Relaxed structures from a DFT study of these cases:
- P on Si's site with added H near the interface of pseudomorphic Si0.5Ge0.5 on Si(001)
- P on Si's site near the interface of pseudomorphic Si0.5Ge0.5 on Si(001)

They can include metastable forms and reference structures, such as a clean host or a free molecule. Learned potentials proposed many of the starting structures, and made any amorphous part.

A periodic cell (Ge60PSi179, charge +1), relaxed in HSE06:
240
Lattice="12.174 0 0 0 12.174 0 0 0 33.1968" pbc="T T T"
Ge 7.907 0.598 0.692
Si 11.59 1.819 0.675
Si 3.043 3.022 0.733
Si 6.671 4.267 0.671
Ge 10.343 5.472 0.668
Ge 1.832 6.67 0.717
Si 5.463 7.969 0.689
Ge 9.115 9.164 0.704
Ge 0.627 10.311 0.701
Si 4.266 11.574 0.728
Ge 0.024 0.022 2.112
Si 3.651 1.208 2.113
Ge 7.246 2.455 2.11
Ge 10.995 3.629 2.101
Si 2.412 4.815 2.113
Ge 6.072 6.112 2.052
Ge 9.786 7.319 2.132
Si 1.228 8.497 2.125
Si 4.892 9.766 2.097
Si 8.476 10.964 2.128
Si 1.863 0.617 3.515
Si 5.441 1.791 3.518
Ge 9.124 3.044 3.523
Si 0.625 4.259 3.521
Ge 4.228 5.476 3.5
Ge 7.897 6.732 3.527
Si 11.637 7.88 3.52
Ge 3.056 9.152 3.509
Si 6.679 10.366 3.511
Ge 10.315 11.559 3.509
Si 6.078 0 4.9
Ge 1.222 2.429 4.945
Ge 4.859 3.619 4.944
Si 0.024 6.065 4.888
Si 3.645 7.307 4.901
Si 7.283 8.567 4.896
Ge 10.993 9.702 4.907
Si 2.466 11.008 4.905
Ge 9.721 1.214 4.994
Ge 8.494 4.875 4.967
Si 7.844 0.619 6.328
Ge 10.394 5.479 6.348
Ge 1.843 6.661 6.313
Ge 5.472 7.905 6.289
Ge 9.12 9.091 6.322
Ge 0.644 10.424 6.335
Si 4.264 11.601 6.276
Si 11.574 1.817 6.377
Si 3.034 3.058 6.367
Si 6.683 4.219 6.356
Ge 3.656 1.217 7.745
Si 7.26 2.415 7.718
Si 10.992 3.627 7.726
Si 2.462 4.851 7.749
Ge 1.2 8.525 7.737
Ge 4.85 9.781 7.698
Ge 8.55 10.991 7.721
Si 0.007 0.043 7.787
Ge 6.079 6.052 7.754
Si 9.718 7.28 7.758
Si 5.482 1.869 9.146
Ge 9.129 3.014 9.077
Si 7.92 6.694 9.122
Ge 6.699 10.372 9.147
Si 10.382 11.55 9.14
Si 1.819 0.625 9.163
Ge 0.629 4.239 9.16
Si 4.243 5.444 9.154
Ge 11.524 7.903 9.183
Ge 3.033 9.155 9.179
Si 4.832 3.642 10.537
Ge 8.515 4.871 10.515
Si 2.4 11.003 10.535
Ge 6.11 0.067 10.575
Ge 9.741 1.182 10.552
Si 1.268 2.419 10.577
Si 0.036 6.076 10.566
Ge 3.656 7.265 10.583
Ge 7.313 8.499 10.562
Si 10.913 9.756 10.553
Ge 10.37 5.488 11.948
Ge 0.584 10.368 11.936
Ge 4.214 11.61 11.948
Si 7.937 0.621 12.009
Ge 11.608 1.804 11.975
Si 3.053 3.055 11.964
Ge 6.667 4.221 11.953
Si 1.819 6.638 11.973
Si 5.491 7.883 11.966
Si 9.123 9.187 11.956
Ge 1.211 8.488 13.344
Ge 4.885 9.73 13.333
Si 3.647 1.262 13.353
Si 7.336 2.424 13.377
Ge 10.958 3.65 13.416
Si 2.437 4.854 13.371
Ge 6.056 6.077 13.41
Ge 9.692 7.344 13.361
Si 8.563 10.983 13.354
Si 12.163 12.15 13.395
Ge 1.836 0.615 14.753
Ge 5.481 1.84 14.772
Si 9.096 3.058 14.787
Si 0.638 4.275 14.762
Si 4.217 5.46 14.802
Si 7.91 6.659 14.785
Ge 11.532 7.952 14.812
Ge 3.065 9.075 14.79
Ge 6.734 10.381 14.762
Si 10.355 11.556 14.759
Si 6.081 0.007 16.186
Ge 9.723 1.208 16.17
Ge 1.218 2.467 16.195
Si 4.862 3.674 16.178
Si 8.518 4.865 16.166
Ge 0.015 6.072 16.194
Si 3.657 7.261 16.208
Ge 7.318 8.494 16.18
Si 10.937 9.796 16.201
Ge 2.448 10.94 16.211
Si 6.692 4.272 17.53
Si 7.867 0.606 17.573
Si 11.551 1.835 17.58
Si 3.075 3.06 17.571
Si 10.325 5.455 17.557
Si 1.851 6.696 17.588
Si 5.477 7.891 17.575
Si 9.142 9.13 17.579
Si 0.58 10.355 17.578
Si 4.3 11.584 17.584
Si 12.151 0.005 18.927
Si 3.645 1.224 18.928
Si 7.296 2.452 18.911
Si 10.943 3.654 18.935
Si 2.446 4.867 18.94
Si 6.089 6.074 18.926
Si 9.766 7.3 18.917
Si 1.229 8.531 18.92
Si 4.88 9.737 18.933
Si 8.503 10.956 18.936
Si 1.812 0.61 20.284
Si 5.48 1.822 20.27
Si 9.114 3.059 20.285
Si 0.606 4.261 20.283
Si 4.273 5.462 20.295
Si 7.92 6.711 20.259
Si 11.584 7.908 20.288
Si 3.05 9.135 20.304
P 6.695 10.34 20.288
Si 10.329 11.574 20.308
Si 9.732 1.237 21.65
Si 1.213 2.437 21.644
Si 8.516 4.89 21.648
Si 0.005 6.083 21.648
Si 3.651 7.292 21.644
Si 7.303 8.53 21.639
Si 10.961 9.738 21.64
Si 2.425 10.962 21.645
Si 6.091 12.162 21.634
Si 4.876 3.636 21.66
Si 7.923 0.594 23.001
Si 11.565 1.831 23.007
Si 3.039 3.042 23.003
Si 6.698 4.264 23.006
Si 10.349 5.481 23.002
Si 1.826 6.694 23.008
Si 5.465 7.927 22.998
Si 9.134 9.149 22.999
Si 0.604 10.35 23.009
Si 4.258 11.548 22.996
Si 12.171 0.004 24.364
Si 3.662 1.218 24.352
Si 7.298 2.429 24.356
Si 10.955 3.656 24.365
Si 2.436 4.869 24.364
Si 6.094 6.095 24.357
Si 9.728 7.304 24.355
Si 1.214 8.522 24.363
Si 4.868 9.74 24.371
Si 8.522 10.956 24.376
Si 1.831 0.609 25.712
Si 5.479 1.826 25.72
Si 9.13 3.034 25.717
Si 0.607 4.266 25.722
Si 4.262 5.485 25.715
Si 7.913 6.696 25.724
Si 11.556 7.919 25.717
Si 3.037 9.131 25.722
Si 6.694 10.346 25.728
Si 10.351 11.568 25.73
Si 6.085 0.001 27.081
Si 9.739 1.218 27.087
Si 1.223 2.439 27.074
Si 4.874 3.656 27.075
Si 8.519 4.861 27.077
Si 12.167 6.092 27.079
Si 3.647 7.305 27.077
Si 7.302 8.519 27.084
Si 10.953 9.74 27.086
Si 2.435 10.961 27.076
Si 7.909 0.608 28.441
Si 11.574 1.827 28.437
Si 3.047 3.05 28.434
Si 6.696 4.255 28.442
Si 10.344 5.474 28.438
Si 1.821 6.702 28.438
Si 5.472 7.907 28.435
Si 9.125 9.132 28.445
Si 0.612 10.354 28.436
Si 4.258 11.567 28.436
Si 0.012 0.005 29.799
Si 3.651 1.222 29.794
Si 7.298 2.428 29.806
Si 10.962 3.65 29.798
Si 2.438 4.876 29.795
Si 6.079 6.081 29.796
Si 9.728 7.3 29.797
Si 1.218 8.533 29.796
Si 4.867 9.735 29.786
Si 8.518 10.961 29.803
Si 11.559 7.918 31.142
Si 10.356 11.574 31.147
Si 1.838 0.608 31.168
Si 5.464 1.829 31.166
Si 9.132 3.036 31.154
Si 0.621 4.255 31.154
Si 4.258 5.48 31.168
Si 7.897 6.695 31.157
Si 3.049 9.134 31.155
Si 6.682 10.349 31.151
Si 9.767 1.221 32.516
Si 1.237 2.435 32.53
Si 4.843 3.648 32.536
Si 8.485 4.853 32.501
Si 0.006 6.091 32.482
Si 3.668 7.319 32.519
Si 7.277 8.523 32.51
Si 10.955 9.746 32.494
Si 2.474 10.959 32.526
Si 6.054 12.165 32.512

A periodic cell (Ge60PSi179, net moment 1 μB), relaxed in HSE06:
240
Lattice="12.174 0 0 0 12.174 0 0 0 33.1968" pbc="T T T"
Ge 7.907 0.598 0.692
Si 11.59 1.819 0.674
Si 3.043 3.022 0.733
Si 6.67 4.267 0.671
Ge 10.343 5.472 0.667
Ge 1.832 6.67 0.717
Si 5.463 7.969 0.688
Ge 9.114 9.164 0.703
Ge 0.627 10.311 0.7
Si 4.266 11.574 0.728
Ge 0.024 0.022 2.112
Si 3.651 1.208 2.113
Ge 7.246 2.455 2.11
Ge 10.995 3.628 2.1
Si 2.411 4.815 2.113
Ge 6.072 6.112 2.052
Ge 9.786 7.319 2.131
Si 1.228 8.497 2.126
Si 4.892 9.766 2.097
Si 8.476 10.963 2.128
Si 1.863 0.617 3.515
Si 5.441 1.791 3.518
Ge 9.124 3.044 3.523
Si 0.625 4.259 3.521
Ge 4.227 5.476 3.5
Ge 7.896 6.732 3.527
Si 11.637 7.88 3.519
Ge 3.056 9.152 3.51
Si 6.679 10.366 3.511
Ge 10.315 11.559 3.509
Si 6.078 0 4.899
Ge 1.222 2.429 4.945
Ge 4.859 3.619 4.944
Si 0.023 6.065 4.887
Si 3.645 7.307 4.901
Si 7.283 8.567 4.896
Ge 10.993 9.702 4.907
Si 2.466 11.008 4.905
Ge 9.721 1.214 4.994
Ge 8.494 4.876 4.967
Si 7.844 0.619 6.328
Ge 10.394 5.479 6.348
Ge 1.842 6.661 6.313
Ge 5.472 7.905 6.29
Ge 9.12 9.091 6.322
Ge 0.645 10.425 6.335
Si 4.265 11.601 6.276
Si 11.574 1.817 6.378
Si 3.034 3.058 6.367
Si 6.683 4.219 6.356
Ge 3.656 1.217 7.745
Si 7.259 2.415 7.717
Si 10.992 3.627 7.726
Si 2.462 4.851 7.749
Ge 1.2 8.525 7.737
Ge 4.85 9.781 7.699
Ge 8.55 10.991 7.722
Si 0.008 0.044 7.788
Ge 6.08 6.052 7.754
Si 9.718 7.28 7.759
Si 5.483 1.869 9.146
Ge 9.128 3.015 9.077
Si 7.921 6.695 9.123
Ge 6.699 10.373 9.149
Si 10.382 11.55 9.14
Si 1.819 0.626 9.164
Ge 0.629 4.239 9.16
Si 4.243 5.444 9.153
Ge 11.525 7.904 9.184
Ge 3.033 9.156 9.179
Si 4.831 3.642 10.537
Ge 8.515 4.871 10.516
Si 2.401 11.003 10.536
Ge 6.11 0.068 10.576
Ge 9.74 1.183 10.552
Si 1.269 2.419 10.578
Si 0.036 6.076 10.566
Ge 3.657 7.265 10.583
Ge 7.313 8.499 10.563
Si 10.914 9.756 10.554
Ge 10.372 5.489 11.949
Ge 0.585 10.368 11.937
Ge 4.214 11.61 11.949
Si 7.938 0.622 12.01
Ge 11.607 1.805 11.975
Si 3.054 3.055 11.964
Ge 6.667 4.221 11.954
Si 1.82 6.637 11.972
Si 5.491 7.884 11.967
Si 9.124 9.187 11.957
Ge 1.213 8.487 13.343
Ge 4.886 9.73 13.335
Si 3.647 1.263 13.353
Si 7.336 2.424 13.377
Ge 10.958 3.65 13.417
Si 2.437 4.854 13.371
Ge 6.057 6.077 13.41
Ge 9.693 7.344 13.361
Si 8.563 10.983 13.355
Si 12.162 12.151 13.395
Ge 1.835 0.617 14.751
Ge 5.481 1.84 14.773
Si 9.095 3.059 14.786
Si 0.639 4.276 14.762
Si 4.217 5.46 14.802
Si 7.911 6.659 14.785
Ge 11.535 7.953 14.812
Ge 3.066 9.076 14.792
Ge 6.735 10.383 14.764
Si 10.356 11.557 14.759
Si 6.08 0.008 16.189
Ge 9.721 1.208 16.171
Ge 1.217 2.467 16.195
Si 4.863 3.675 16.179
Si 8.518 4.865 16.167
Ge 0.016 6.072 16.195
Si 3.659 7.261 16.209
Ge 7.319 8.493 16.182
Si 10.938 9.797 16.201
Ge 2.447 10.942 16.211
Si 6.692 4.271 17.532
Si 7.868 0.604 17.575
Si 11.55 1.834 17.581
Si 3.076 3.06 17.572
Si 10.325 5.455 17.558
Si 1.853 6.697 17.589
Si 5.477 7.893 17.576
Si 9.145 9.13 17.578
Si 0.581 10.355 17.579
Si 4.298 11.585 17.583
Si 12.148 0.004 18.929
Si 3.646 1.223 18.928
Si 7.295 2.45 18.91
Si 10.943 3.653 18.935
Si 2.446 4.868 18.94
Si 6.09 6.074 18.925
Si 9.766 7.3 18.915
Si 1.232 8.531 18.921
Si 4.878 9.738 18.928
Si 8.505 10.952 18.932
Si 1.812 0.61 20.284
Si 5.479 1.82 20.27
Si 9.114 3.057 20.285
Si 0.607 4.261 20.285
Si 4.272 5.463 20.294
Si 7.921 6.713 20.259
Si 11.584 7.91 20.288
Si 3.054 9.137 20.304
P 6.695 10.341 20.285
Si 10.326 11.572 20.308
Si 1.212 2.436 21.644
Si 8.516 4.891 21.647
Si 0.005 6.084 21.648
Si 3.652 7.294 21.645
Si 7.307 8.531 21.641
Si 10.961 9.738 21.641
Si 2.425 10.961 21.647
Si 6.086 12.162 21.638
Si 9.732 1.234 21.65
Si 4.876 3.636 21.658
Si 7.92 0.593 23
Si 11.563 1.83 23.006
Si 3.039 3.042 23.003
Si 6.698 4.264 23.004
Si 10.348 5.481 23.002
Si 1.826 6.695 23.007
Si 5.467 7.928 22.997
Si 9.136 9.148 23.001
Si 0.605 10.35 23.008
Si 4.256 11.55 22.998
Si 12.17 0.003 24.364
Si 3.659 1.218 24.353
Si 7.297 2.428 24.353
Si 10.954 3.656 24.364
Si 2.435 4.869 24.363
Si 6.093 6.095 24.355
Si 9.729 7.305 24.356
Si 1.214 8.522 24.363
Si 4.867 9.74 24.369
Si 8.523 10.956 24.374
Si 1.83 0.609 25.714
Si 5.478 1.826 25.719
Si 9.129 3.033 25.717
Si 0.607 4.266 25.722
Si 4.262 5.485 25.715
Si 7.913 6.696 25.723
Si 11.558 7.918 25.72
Si 3.037 9.132 25.722
Si 6.694 10.346 25.726
Si 10.35 11.567 25.73
Si 6.085 0 27.08
Si 9.739 1.217 27.087
Si 1.221 2.439 27.074
Si 4.873 3.655 27.074
Si 8.518 4.861 27.076
Si 12.169 6.091 27.08
Si 3.647 7.305 27.077
Si 7.302 8.518 27.084
Si 10.953 9.74 27.086
Si 2.434 10.961 27.076
Si 7.908 0.608 28.44
Si 11.572 1.827 28.437
Si 3.046 3.049 28.433
Si 6.695 4.255 28.441
Si 10.344 5.474 28.436
Si 1.822 6.702 28.438
Si 5.472 7.907 28.434
Si 9.125 9.132 28.444
Si 0.611 10.354 28.435
Si 4.258 11.567 28.436
Si 0.012 0.005 29.798
Si 3.65 1.221 29.794
Si 7.298 2.428 29.805
Si 10.96 3.65 29.799
Si 2.438 4.875 29.795
Si 6.078 6.081 29.796
Si 9.728 7.299 29.796
Si 1.218 8.532 29.796
Si 4.866 9.735 29.786
Si 8.517 10.96 29.803
Si 11.559 7.918 31.142
Si 10.355 11.574 31.147
Si 1.837 0.608 31.168
Si 5.464 1.828 31.165
Si 9.131 3.036 31.154
Si 0.62 4.254 31.153
Si 4.258 5.479 31.168
Si 7.897 6.695 31.156
Si 3.048 9.134 31.155
Si 6.682 10.349 31.15
Si 9.767 1.221 32.516
Si 1.237 2.435 32.529
Si 4.843 3.647 32.536
Si 8.484 4.853 32.501
Si 0.006 6.091 32.482
Si 3.668 7.319 32.519
Si 7.276 8.523 32.509
Si 10.954 9.746 32.493
Si 2.474 10.959 32.526
Si 6.053 12.164 32.512

A periodic cell (Ge60HPSi179, charge -2), relaxed in r2SCAN:
241
Lattice="12.174 0 0 0 12.174 0 0 0 33.1968" pbc="T T T"
Ge 7.909 0.602 0.704
Si 11.588 1.826 0.688
Si 3.043 3.029 0.743
Si 6.671 4.273 0.685
Ge 10.343 5.479 0.682
Ge 1.831 6.678 0.733
Si 5.463 7.974 0.703
Ge 9.116 9.171 0.716
Ge 0.628 10.32 0.715
Si 4.268 11.58 0.739
Ge 0.025 0.028 2.124
Si 3.651 1.213 2.123
Ge 7.248 2.458 2.119
Ge 10.994 3.634 2.111
Si 2.412 4.821 2.124
Ge 6.072 6.115 2.065
Ge 9.783 7.323 2.142
Si 1.226 8.504 2.139
Si 4.891 9.769 2.109
Si 8.479 10.967 2.139
Si 1.864 0.617 3.524
Si 5.445 1.793 3.525
Ge 9.126 3.044 3.53
Si 0.625 4.26 3.529
Ge 4.229 5.478 3.51
Ge 7.898 6.732 3.536
Si 11.635 7.882 3.528
Ge 3.057 9.153 3.52
Si 6.683 10.365 3.519
Ge 10.319 11.559 3.516
Ge 1.222 2.428 4.948
Ge 4.863 3.618 4.949
Si 0.022 6.065 4.894
Si 3.647 7.306 4.908
Si 7.286 8.565 4.903
Ge 10.991 9.701 4.911
Si 2.466 11.004 4.912
Si 6.08 12.173 4.905
Ge 9.724 1.212 4.996
Ge 8.496 4.873 4.97
Si 7.851 0.612 6.33
Ge 1.845 6.657 6.315
Ge 5.475 7.901 6.294
Ge 9.122 9.088 6.328
Ge 0.645 10.414 6.336
Si 4.269 11.594 6.28
Si 11.576 1.813 6.378
Si 3.037 3.052 6.366
Si 6.689 4.215 6.357
Ge 10.394 5.476 6.352
Ge 3.658 1.21 7.743
Si 7.266 2.407 7.717
Si 10.992 3.621 7.725
Si 2.465 4.844 7.746
Ge 1.203 8.517 7.738
Ge 4.854 9.774 7.702
Ge 8.551 10.984 7.725
Si 0.007 0.032 7.782
Ge 6.086 6.046 7.753
Si 9.72 7.275 7.76
Si 5.488 1.855 9.142
Ge 9.134 3.005 9.076
Si 4.251 5.431 9.145
Si 7.925 6.684 9.124
Si 10.385 11.541 9.139
Si 1.821 0.61 9.153
Ge 0.631 4.231 9.153
Ge 11.529 7.893 9.181
Ge 3.038 9.144 9.175
Ge 6.703 10.36 9.15
Si 4.838 3.627 10.53
Ge 8.518 4.857 10.512
Si 10.919 9.745 10.548
Si 2.406 10.99 10.531
Ge 6.112 0.053 10.573
Ge 9.744 1.173 10.551
Si 1.265 2.402 10.56
Si 0.037 6.064 10.559
Ge 3.669 7.25 10.569
Ge 7.317 8.487 10.563
Si 3.053 3.024 11.942
Ge 6.674 4.203 11.946
Ge 10.375 5.471 11.941
Ge 0.59 10.355 11.929
Ge 4.22 11.589 11.945
Si 7.941 0.608 12.004
Ge 11.613 1.796 11.968
Si 1.834 6.619 11.951
Si 5.494 7.869 11.962
Si 9.131 9.171 11.952
Si 3.653 1.242 13.345
Si 2.428 4.816 13.337
Ge 1.24 8.469 13.314
Ge 4.891 9.712 13.331
Si 8.568 10.968 13.348
Si 7.338 2.408 13.373
Ge 10.956 3.634 13.413
Ge 6.061 6.056 13.396
Ge 9.699 7.323 13.35
Si 12.17 12.142 13.385
Ge 1.845 0.594 14.746
Si 10.367 11.542 14.748
Ge 5.486 1.816 14.766
Si 9.098 3.038 14.785
Si 0.642 4.253 14.754
Si 4.209 5.406 14.754
Si 7.913 6.645 14.771
Ge 11.57 7.915 14.766
Ge 3.072 9.058 14.786
Ge 6.743 10.358 14.755
Si 3.645 7.192 16.143
Si 10.99 9.754 16.138
Ge 9.719 1.187 16.173
Ge 1.223 2.445 16.188
Si 4.865 3.651 16.168
Si 8.515 4.849 16.161
Ge 0.014 6.05 16.184
Ge 7.325 8.473 16.173
Ge 2.468 10.931 16.215
Si 6.089 12.161 16.178
Si 6.69 4.254 17.53
Si 5.438 7.837 17.502
Si 9.207 9.108 17.508
Si 7.863 0.582 17.582
Si 11.554 1.816 17.573
Si 3.078 3.049 17.567
Si 10.325 5.443 17.551
Si 1.854 6.687 17.568
Si 0.59 10.343 17.563
Si 4.317 11.578 17.592
Si 4.863 9.662 18.848
Si 3.657 1.225 18.939
Si 7.286 2.434 18.918
Si 10.945 3.636 18.926
Si 2.446 4.866 18.93
Si 6.094 6.071 18.914
Si 9.76 7.288 18.906
Si 1.241 8.527 18.915
Si 8.554 10.894 18.862
Si 12.143 12.162 18.928
P 6.953 9.533 19.688
Si 1.808 0.618 20.28
Si 5.448 1.917 20.303
Si 9.128 3.003 20.28
Si 0.606 4.261 20.278
Si 4.26 5.512 20.285
Si 7.947 6.629 20.276
Si 11.585 7.897 20.273
Si 3.063 9.166 20.294
Si 10.314 11.545 20.304
H 6.428 11.254 20.918
Si 1.209 2.443 21.645
Si 8.539 4.816 21.64
Si 0.003 6.083 21.646
Si 3.644 7.33 21.641
Si 7.337 8.438 21.624
Si 10.965 9.723 21.637
Si 9.725 1.203 21.659
Si 4.851 3.718 21.666
Si 2.436 10.987 21.652
Si 6.027 0.219 21.789
Si 11.555 1.839 23.006
Si 3.029 3.069 23.011
Si 6.699 4.287 23.013
Si 10.344 5.484 22.999
Si 1.823 6.713 23.004
Si 5.47 7.959 22.986
Si 9.12 9.164 22.989
Si 0.605 10.364 23.001
Si 7.918 0.681 23.071
Si 4.221 11.622 23.051
Si 9.723 7.321 24.348
Si 12.164 0.016 24.366
Si 3.621 1.261 24.402
Si 7.308 2.494 24.416
Si 10.953 3.671 24.373
Si 2.428 4.893 24.37
Si 6.09 6.127 24.353
Si 1.21 8.539 24.362
Si 4.864 9.775 24.361
Si 8.507 10.982 24.369
Si 1.801 0.637 25.745
Si 5.47 1.852 25.743
Si 0.603 4.285 25.733
Si 4.263 5.504 25.719
Si 7.911 6.72 25.728
Si 11.552 7.934 25.717
Si 3.039 9.15 25.72
Si 6.688 10.367 25.731
Si 10.338 11.583 25.728
Si 9.139 3.084 25.758
Si 6.08 0.018 27.09
Si 9.735 1.236 27.094
Si 1.205 2.464 27.1
Si 4.867 3.681 27.093
Si 8.522 4.903 27.105
Si 12.164 6.112 27.088
Si 3.646 7.323 27.081
Si 7.299 8.54 27.09
Si 10.949 9.756 27.087
Si 2.43 10.976 27.083
Si 7.906 0.625 28.45
Si 3.042 3.067 28.45
Si 1.822 6.718 28.445
Si 5.471 7.923 28.442
Si 0.607 10.367 28.442
Si 4.254 11.58 28.446
Si 11.56 1.845 28.458
Si 6.694 4.278 28.456
Si 10.348 5.504 28.46
Si 9.124 9.149 28.451
Si 0.008 0.017 29.81
Si 3.648 1.234 29.807
Si 7.296 2.444 29.816
Si 10.953 3.67 29.817
Si 2.434 4.893 29.81
Si 6.076 6.1 29.812
Si 9.729 7.324 29.817
Si 1.215 8.546 29.807
Si 4.864 9.748 29.798
Si 8.516 10.976 29.813
Si 1.835 0.618 31.181
Si 5.465 1.839 31.177
Si 9.127 3.051 31.171
Si 0.616 4.268 31.169
Si 4.257 5.493 31.184
Si 7.897 6.71 31.172
Si 11.562 7.934 31.161
Si 3.047 9.145 31.169
Si 6.683 10.361 31.162
Si 10.354 11.585 31.161
Si 6.055 0 32.524
Si 9.765 1.231 32.529
Si 1.234 2.446 32.542
Si 4.844 3.657 32.548
Si 8.482 4.866 32.517
Si 0.004 6.102 32.5
Si 3.666 7.329 32.535
Si 7.276 8.535 32.525
Si 10.956 9.758 32.51
Si 2.472 10.969 32.538
